Computed values

Ir(111) slab with a p(2×2) array of O adatoms in threefold fcc positions (¼ monolayer), surface Ir atom (bonded to 9 Ir, and to C of the adsorbate; 1.0 Å below the adsorbate-free surface's top heavy atom) beside intact adsorbed Mo(CO)6, θ = 0.98 nm⁻² by RPBE ΔSCF on r²SCAN+rVV10 geometries (remark: its lab check passed, but had no case like this; partly dissociated, with a bond stretched by over 18%; at best metastable, as a reacted form is lower; a bond of the surface opens) → core-level Ir 4f7/2 binding energy (from the Fermi level, calibrated to one measured line) 61.14 eV, core-level Ir 4f7/2 binding-energy shift (relative to the substrate's own line) 0.33 eV